Simulation summary

crystal	space group	case	functional	result
Ru2ZrGe	Fm-3m	-	r2SCAN meta-GGA	F_vib(50 K) 34 meV per atom; F_vib(100 K) 31 meV per atom; F_vib(200 K) 16 meV per atom; F_vib(298 K) -10 meV per atom; F_vib(600 K) -133 meV per atom; F_vib(1000 K) -355 meV per atom
ZnNiPtO4	Imma	at 300 K	r2SCAN+U	phonon frequency below which 50% of the heat is carried for a grain size of 100 nm 89 cm^-1; phonon frequency below which 90% of the heat is carried for a grain size of 100 nm 213 cm^-1